Within PET-OMAD-S (machine-learned potential), Al1 C2 Ga1 Ti6 (Fm3̄m, No. 225) is found to have a formation energy of -0.66 eV atom⁻¹.
La2PtCu (Amm2) (-3.6% biaxial strain in the (100) plane, other dimensions held) was studied in r²SCAN, where its average distance from each atom to its closest neighbor equals 2.910 Å, its shortest Cu–neighbor distance in the first coordination shell equals 2.815 Å and its longest center-to-vertex distance in the Cu coordination polyhedron equals 3.060 Å.